DFT results

HSE06 run on In3AlP4 (R-3m), (11-20) surface, 3.8 Å film finished: electron affinity (EA) = 4.47 eV
r2SCAN+rVV10 run on cubic Cs2PoI6 (111) (Fm-3m, cubic), 6.8 Å thick layer finished: electron affinity (EA) = 3.94 eV
HSE06 run on monoclinic GaAl2AsSb2 (010) (Cm, monoclinic), 6.4 Å thick layer finished: electron affinity (EA) = 4.71 eV
vdW-DF3-opt1 run on InGeI3 (Cmcm), (110) surface, 16.5 Å film (remark: doubtful: the cells may differ in a second way, such as a distortion that only some of them made, so their differences needn't come from the stated change) finished: electron affinity (EA) = 3.97 eV
TM run on orthorhombic CsI2Br (010) (Pnma, orthorhombic), 13.1 Å thick layer finished: electron affinity (EA) = 3.62 eV
GAM run on cubic CdZrF6 (001) (Fm-3m, cubic), 12.7 Å thick layer finished: electron affinity (EA) = 3.99 eV
r²SCAN run on monoclinic RbAg3Se2 (110) (C2/m, monoclinic), 8.3 Å thick layer finished: electron affinity (EA) = 2.74 eV
rSCAN run on rhombohedral In5NP3As (11-20) (R3m, rhombohedral), 8.1 Å thick layer finished: electron affinity (EA) = 4.44 eV
r²SCAN run on Pb2SeTe (Pmn21), (100) surface, 4.5 Å film finished: electron affinity (EA) = 3.38 eV
optB88-vdW run on orthorhombic SrWO4 (010) (Cmc21, orthorhombic), 14.5 Å thick layer finished: electron affinity (EA) = 4.60 eV
PBEsol+D3(BJ) run on Ba2MgAsSb, thin (100)-oriented layer, about 10 Å thick, orientation given in the ordered crystal's axes, with calcium in place of the outermost barium finished: electron affinity (EA) = 2.48 eV
LDA run on AlSe (P63mc), sheet, 1 layer finished: electron affinity (EA) = 4.09 eV
HSE06 run on monoclinic Rb2In2As2O (010) (C2/m, monoclinic), 8.6 Å thick layer finished: electron affinity (EA) = 2.87 eV
HSE06+D3 run on trigonal YSiTe3 (P-31m, trigonal), two-dimensional (2D) nanosheet, layer count 3 finished: electron affinity (EA) = 4.59 eV
r²SCAN run on hexagonal RbScTe2 (11-20) (P63/mmc, hexagonal), 4.3 Å thick layer finished: electron affinity (EA) = 2.91 eV
r2SCAN+rVV10 run on trigonal Ti3Pt2NiGe3 (11-20) (P3m1, trigonal), 8.2 Å thick layer finished: electron affinity (EA) = 4.23 eV
HSE06 run on cubic RhAsTe (001) (P213, cubic), 15.4 Å thick layer finished: electron affinity (EA) = 4.61 eV
GGA-PBEsol run on orthorhombic InBiO4 (010) (Cmmm, orthorhombic), 10.6 Å thick layer finished: electron affinity (EA) = 7.26 eV
HISS+SOC run on hexagonal RbZnP (11-20) (P-6m2, hexagonal), 6.1 Å thick layer finished: electron affinity (EA) = 2.13 eV
HSE06 run on tetragonal Zr2TiO6 (100) (P42/mnm, tetragonal), 7.1 Å thick layer finished: electron affinity (EA) = 4.10 eV
GGA-PBEsol run on trigonal Ga3BN3P (11-20) (P3m1, trigonal), 7.9 Å thick layer finished: electron affinity (EA) = 4.14 eV
GGA-PBEsol run on rhombohedral ScInS2 (11-20) (R-3m, rhombohedral), 3.7 Å thick layer finished: electron affinity (EA) = 3.52 eV
GGA-PBEsol run on monoclinic SnTaNbO6 (010) (Cm, monoclinic), 7.7 Å thick layer finished: electron affinity (EA) = 3.77 eV
r2SCAN+D4 run on In4Se3S, substitutional Ga impurity at the In site (GaIn) (site 1 of 4) in a sheet, 6.25% Ga substitution finished: electron affinity (EA) = 4.24 eV